Computed values

amorphous InGaZnO₄ with a low mass density of 5.53 g cm⁻³, O atom (bonded to 2 In and 1 Ga at 1.81 to 2.14 Å), defect-free, quenched sample 1; LAK on r2SCAN geometries (remark: such values missed their lab check; a learned potential made the glass); NQCC C_Q for ¹⁷O 4.28 MHz